At the SevenNet-l3i5 (machine-learned potential) level, RuNiSi₄ (No. 166) shows a lowest optical phonon frequency at Γ (imaginary shown as negative) of 65.52 cm⁻¹. At the PET-OMat-S (machine-learned potential) level, HgSiNP (No. 156) (+1.5% uniaxial strain parallel to [11-20]) shows a lowest optical phonon frequency at Γ (imaginary shown as negative) of 68.28 cm⁻¹. At the GGA-PBEsol level, 2H delafossite CuAlO₂ shows a lowest optical phonon frequency at Γ (imaginary shown as negative) of 72.53 cm⁻¹. According to GGA-PBEsol, delafossite LaCuO₂ has a lowest optical phonon frequency at Γ (imaginary shown as negative) of 112.9 cm⁻¹.